## V₂NiGa [Immm, #71]
r2SCAN results
net magnetization: 0.00 μ_B/atom

## RbSc3O5 [Pnma]
r2SCAN shifted to the HSE06 gap results
direct absorption edge (α = 1 μm⁻¹): 6.11 eV
computed optical absorption onset relative to E_g: 0.49 eV
direct absorption edge (α = 10 μm⁻¹): 6.39 eV
α_dir(589 nm): 0.00 per μm
ideal solar conversion efficiency of a 0.5 micron thick PV cell without phonon-assisted absorption: 0.0 %

## Mg₁₄ZrSn [P-6m2, #187]
r2SCAN results
interband imaginary permittivity ε″ at 0.5 eV: 125
interband imaginary permittivity ε″ at 0.75 eV: 94
interband imaginary permittivity ε″ at 1 eV: 70
interband imaginary permittivity ε″ at 1.25 eV: 51
interband imaginary permittivity ε″ at 1.5 eV: 39
interband imaginary permittivity ε″ at 2 eV: 21

## Mn₂HfTaO₈ [Cmmm, #65]
r2SCAN+U results
Mn 3d PDOS at E_F (states/eV/Mn atom): 0.43
Hf 5d PDOS at E_F (states/eV/Hf atom): 0.043
Ta 5d PDOS at E_F (states/eV/Ta atom): 0.070
O 2p PDOS at E_F (states/eV/O atom): 0.085